DFT results

formula & symmetry & method & remark & result \\
\hline
InScS$_{3}$ & #36 & r2SCAN+rVV10 & - & b-axis lattice thermal conductivity at room temperature from the Boltzmann transport equation with r2SCAN 1.36 W m-1 K-1; phonon mean free path at 50% cumulative lattice thermal conductivity at room temperature (BTE, r2SCAN) 50.5 nm; direction-averaged phonon thermal conductivity of the isotopically pure crystal at room temperature from the Boltzmann transport equation with r2SCAN 4.93 W m-1 K-1; τ$_{4ph}$⁻¹/τ$_{tot}$⁻¹ for heat-carrying modes (r2SCAN-BTE, T = 300 K) 13.9 % \\
InAsTe$_{3}$ & #11 & r2SCAN+rVV10 & without scattering by electrons & b-axis lattice thermal conductivity at room temperature from the Boltzmann transport equation with r2SCAN 1.60 W m-1 K-1; κ$_{L}$ along c at room temperature (r2SCAN-BTE) 0.48 W m-1 K-1; highest directional κ$_{L}$ at room temperature (r2SCAN+vdW) 1.6 W m-1 K-1 \\